tetragonal Zn$_3$AuPdNi in I4/mmm, tetragonal
functional: r2SCAN
volume: 13.7 Å³ per atom